According to ωB97X-D3(BJ), the reaction of Pt(CH3)2(CO)2 with HBr to form Pt(CH3)Br(CO)2 and CH4 in the gas phase has a d(Pt–Br) of the new bond in the first product of 2.43 Å, a MBO of the newly formed Pt–Br bond in product 1 of 0.76, a Hirshfeld partial charge on the Pt atom of the first product of 0.28 e, a length of the newly formed H–C bond in the second product of 1.10 Å and a MBO of the newly formed H–C bond in product 2 of 1.00.
At the PBEsol + non-self-consistent spin-orbit coupling on rescaled r2SCAN geometries level, a freestanding 0.41-nm-thick (100)-oriented thin film of Ta2Si (No. 140) (4 atomic layers, both faces Si-terminated, 300 K, current along [010]) (remark: not checked against measurements) shows a conductance per unit width in the ballistic limit of 3.02 G₀/nm, a Sharvin conductance per unit cross section G_Sh/A of 0.572 ×10¹⁵ S/m², a per-area ballistic conductance ratio (G/A)/(G/A)_bulk of 2.22 and a σ/σ_bulk in the constant relaxation time approximation with τ = τ_bulk of 1.89.
At the r2SCAN+rVV10 level, the etch step (*N)(*O)2Si(NH2) + HF(g) + NH3(g) → (*N)(*O)SiF(NH2) + *OH + NH3(g) (HF breaking the Si-O back bond, with NH3 as the proton's relay) on a-Si2N2O (1.7 NH2 nm⁻², 3.4 OH nm⁻², 3.4 NH nm⁻²) (at the Si that starts bonded to O at 1.63, O at 1.64, N at 1.71 and N at 1.72 Å, whose 1.63 Å bond breaks, 1.18 nm² cell) (remark: not checked against measurements; a proton is already shared or passed in the adsorbed state; one patch of a glass that a learned potential made; one site of one small amorphous model; other bonds change too; the surface is metastable, as it has a lower form) shows an energy of co-adsorption of both molecules prior to reaction (exothermic negative) of -1.73 eV.
According to RPBE on r2SCAN geometries, interstitial Re diffusion in NiSi2 (No. 225) (remark: not checked against measurements) has an E_m (3D) of 4.44 eV and a dissolution energy of Re at the rate-limiting saddle point (reference: bulk rhenium) of 5.25 eV.
According to r2SCAN-D4/SMD//B3LYP-D4, the wet-etch step in which aqueous OH⁻ breaks the Si-O bond of the SiO2 cluster model SiF3-OSi(OH)3 (4 further explicit waters, etchant at 1 mol/L, associative path) (remark: this method missed its lab check; the vibrations don't confirm a saddle) has a free energy of the Si–O bond-forming transition state TS1 relative to the isolated reactants at 25 °C of -23.6 kJ mol⁻¹.
According to LAK + Landauer transport, Mg at the Σ3(111)[1-10] coherent twin boundary in fcc Al (substituting for Al, 1.21 solute atoms per nm²) (remark: the same calculation in r2SCAN missed its lab check on pure metals' clean boundaries; the solute hardly binds there; the solute's site lies off the boundary plane; may not be converged) has a ΔRA relative to the clean boundary of 0.007 fΩ m², a specific resistance of 0.142 fΩ m², a mean electron reflectance of 16.3 % and a G/A (Landauer) of 1.148 ×10¹⁵ S/m².
According to DFT (r2SCAN), a Be–Ti defect pair (Be_{Si}–Ti_{Si}) in 4H-SiC (on the hexagonal site of Si and the quasi-cubic site of Si, net spin 2 μB at charge 0 and 1 μB at charge -1) (remark: the spin is unsure; this method missed its lab check) has an acceptor ionization energy (0/-1) of 0.21 eV and a (0/-1) thermodynamic transition level below the conduction band edge of 2.40 eV.
At the transition-state theory on r2SCAN+rVV10 level, the reaction Si3H8(g) → SiH(SiH3)2* + H* (dissociative adsorption; SiH(SiH3)2 goes to the Si adatom and H to the Si rest atom) at an adatom and the nearest rest atom (bare Si and bare Si) on clean Si(111) 2×2 adatom structure (1.54 nm² cell) (remark: this method missed its lab check on barriers) shows a base-10 log of the elementary-step rate constant, in s⁻¹, from the adsorbed initial state at 800 °C of 9.4 and a base-10 log of the elementary-step rate constant, in s⁻¹, from the adsorbed initial state at 1000 °C of 9.8.
At the harmonic transition-state theory on RPBE//rev-vdW-DF2 level, the reaction COH* → CO* + H* on Si/Ti-terminated C54-TiSi2(131) (axes a < b < c) shows a lg(k_fwd/s⁻¹) at 200 °C of 7.2, a lg(k_fwd/s⁻¹) at 300 °C of 8.2, a lg(k_fwd/s⁻¹) at 400 °C of 8.9 and a log10 of the reverse rate constant in s⁻¹ at 300 °C, per site at unit coverages of -0.5.
According to DD-r2SCAN, a Ta–H defect pair (Ta_{Hf}–H_{i}) in monoclinic HfO2 (No. 14) (net spin 0 μB at charge +2 and 1 μB at charge +1, in a metastable form at charge +1) (remark: one charge is never the lowest (negative U); the pair isn't bound at some charges; such values missed their lab check) has a relaxation energy in charge state +2, from the equilibrium geometry of charge state +1 of 0.95 eV, a S_HR in charge state +2, from the geometry of charge state +1 of 15, an effective phonon energy at charge +2, +2/+1 configuration coordinate of 57 meV, a relaxation energy in charge state +1, from the equilibrium geometry of charge state +2 of 0.92 eV, a S_HR in charge state +1, from the geometry of charge state +2 of 15 and an effective phonon energy at charge +1, +2/+1 configuration coordinate of 55 meV.
At the RPBE//r2SCAN+rVV10 level, the removal of one surface atom as SiF4(g) on β-Si3N4(0001) surface bearing 6.0 NH2 and 6.0 NH per nm², with 5.3 HF per nm² adsorbed (1.50 nm² cell) (remark: not checked against measurements; an upper bound) shows a ΔE_removal at the most favorable site found, with any ligands drawn from the surface of 4.97 eV.
At the r2SCAN+rVV10 level, a shorted capacitor of polar (Pca21) Hf0.5Zr0.5O2 (001) between Si-ended CoSi2(001) electrodes (8 cation planes thick, ordered alloy, fluorite-type CoSi2 strained to fit the film, abrupt single-domain model, polarization counted from cubic fluorite, with 1/2 H added for each outermost cation at its top interface, polarized away from the top interface) (remark: not checked against measurements; the electrode is strained by up to 5.1%) shows a zero-field P_z of the mid-film structure (cubic fluorite reference) of 56.0 μC/cm², a D-field in the middle of the film of 56.4 μC/cm² and an out-of-plane strain ε_33 at the film's midplane (reference: bulk at the same in-plane lattice) of -0.1 %.